{"formula": "CaLa3Pt2Si2", "sg": "P-1", "xc": "vdW-DF3-opt1", "density of states within about 0.4 eV of the Fermi level [states/eV per atom]": 0.775}